SG4 predicts that ZrSnMoSe6 (P-31c) (remark: doubtful: it includes the strain energy of another functional's geometry) has a ΔH_mix relative to ZrSn2Se6 (P-31c) and ZrMo2Se6 (P-31c) of 45.93 meV per atom.